crystal, symmetry, case, functional, remark, result
In6P4SbAs, "Cm, #8", -, PBE0, -, calculated direct band gap 1.575 eV
MoWTa2P4, "P3m1, #156", -, SevenNet-l3i5 (machine-learned potential), -, lowest zone-center optical phonon frequency (negative if imaginary) 82.71 1/cm
Sn4S5Se3, "Cm, #8", "+1.6% uniaxial deformation along [100], cell otherwise fixed", DFT (PBEsol), -, electron band mass 0.37 m₀
MoTi3N2, "Imm2, #44", (100) plane strained biaxially by -3%, r2SCAN meta-GGA, -, "average in-plane normal stress (+ tensile, − compressive) -6.719 GPa"
CuScS2, "P3m1, #156", -, DFT (PBEsol), without LO-TO splitting, highest optical phonon frequency at Γ 371 1/cm
GaSc2Y2N5, "R3m, #160", -, PET-OMAD-S (machine-learned potential), -, enthalpy of formation -1.56 eV atom⁻¹
phenacite-type Ge3N4, -, "+2.4% (0001) biaxial strain, out-of-plane dimension fixed", PW91, -, calculated direct band gap 1.361 eV
Nb2AsP, "Imm2, #44", (001) plane strained biaxially by -1.5%, LAK, -, density of states within about 0.2 eV of the Fermi energy 0.148 states/eV per atom
MgZn, P63/mmc, -2% biaxial strain in the (0001) plane, DFT (PBEsol), -, V/N 17.1 Å³ per atom
AgNO2, "Imm2, #44", "+2.4% uniaxial deformation along [100], cell otherwise fixed", r²SCAN+D3(BJ), -, average nearest-neighbour interatomic distance 1.502 Å
Zr3Hf2N5, "C2/m, #12", (010) plane strained biaxially by -2.4%, optB88-vdW, -, calculated E_gap 0.00 eV
NbSSe, -, "two-dimensional (2D) nanosheet, -0.75% in-plane uniaxial strain perpendicular to the shortest lattice vector", GFN1-xTB (tight binding), -, density of states within about 0.2 eV of the Fermi energy 1.531 states/eV per atom; energy difference ΔE with respect to the unstrained lattice 0.181 meV/atom; uniaxial stress (tension positive) -0.285 N/m
hcp La, "P6_3/mmc, #194", (0001) plane strained biaxially by +3%, revPBE+SOC, -, mean carrier speed at the Fermi energy 3.633 10⁵ m/s
P2MnFeO6, "R3m, #160", -, PET-OMat-S (machine-learned potential), -, lowest zone-center optical phonon frequency (negative if imaginary) -76.56 1/cm
AuAg, "R-3m, #166", -, AM05, -, density of states within about 0.2 eV of the Fermi energy 0.260 states/eV per atom; mean carrier speed at the Fermi energy 13.86 10⁵ m/s
Cd4SeTe3, "R3m, #160", -, PET-MAD-S 1.6+D3(BJ) (machine-learned potential), -, enthalpy of formation -0.58 eV atom⁻¹
Sr2SbF, "P4/mmm, #123", -, DFT (PBEsol), -, V/N 28.7 Å³ per atom
CoMnB2, "I-4m2, #119", -, SevenNet-l3i5 (machine-learned potential), -, enthalpy of formation -0.42 eV atom⁻¹
Co3Rh3MoTi, "P4mm, #99", -, DFT (PBEsol), without LO-TO splitting, highest optical phonon frequency at Γ 266 1/cm
rock-salt YSb, Fm-3m, -, AM05, -, density of states within about 0.2 eV of the Fermi energy 0.147 states/eV per atom
LaLiCs2Cl6, "P4/mmm, #123", -, PBE+D3, doubtful: it includes the strain energy of another functional's geometry, enthalpy of formation -2.27 eV atom⁻¹
NbCrC2, "P4/mmm, #123", -, DFT (PBEsol), -, mass density 7.054 g/cm³; average nearest-neighbour interatomic distance 2.137 Å; lattice constant a 3.050 Å; lattice constant c 4.275 Å; average of the 6 shortest interatomic distances from the Nb site 2.150 Å
GaNiPtMn, "F-43m, #216", -, MACE-MPA-0 (machine-learned potential), -, elastic stiffness c11 159.0 GPa; elastic stiffness c12 175.0 GPa; elastic stiffness c44 79.39 GPa
NaBiS2, I41/amd, -, MACE-MPA-0 (machine-learned potential), -, V/N 24.0 Å³ per atom
BaLa2TiO6, R32, at 2 GPa, DFT-LDA, -, V/N 16.4 Å³ per atom
In2Sc3N5, "R-3m, #166", -, r2SCAN meta-GGA, without LO-TO splitting, highest optical phonon frequency at Γ 642 1/cm
Mn3PO7, "R3m, #160", -, MACE-MPA-0 (machine-learned potential), -, bulk elastic modulus 118 GPa
As2Te3, -, "two-dimensional (2D) nanosheet, uniaxial strain of +0.75% parallel to the shortest primitive vector", DFT (PBE), -, electron affinity χ 4.03 eV
quaternary Heusler CoFeRuSi, -, -, DFT (PBEsol), -, density of states within about 0.2 eV of the Fermi energy 0.538 states/eV per atom; mean carrier speed at the Fermi energy 3.000 10⁵ m/s; near-EF spin polarization -40.78 %; largest on-site spin moment 2.773 Bohr magnetons
ZnSn2CdO4, "P4mm, #99", under 1.5 GPa, DFT-LDA, doubtful, electron band mass 0.47 m₀
Mo4Se5S3, "Cm, #8", -, GFN1-xTB (tight binding), -, hole effective mass (harmonic mean over directions) 1.269 m₀
MoWS2Se2, "P-6m2, #187", (0001) plane strained biaxially by -1.5%, DFT-LDA, -, V/N 17.7 Å³ per atom